Computed values

When CaMoNiP2 [I-4m2] is calculated with r2SCAN meta-GGA, the N_3d(EF) of Ca in states/(eV·Ca atom) is 0.23, the N_4d(EF) of Mo in states/(eV·Mo atom) is 0.99, the N_3d(EF) of Ni in states/(eV·Ni atom) is 0.28 and the N_3p(EF) of P in states/(eV·P atom) is 0.17.
When C6H6CdN4O4 [P-1] is calculated with r2SCAN + spin-orbit coupling, the valence-band spin splitting is 0.00 meV, the spin-splitting coefficient αVB is 0.00 eV Å, the conduction-band spin splitting Δc is 0.00 meV and the SOC-induced spin-splitting parameter α (conduction band) is 0.00 eV Å.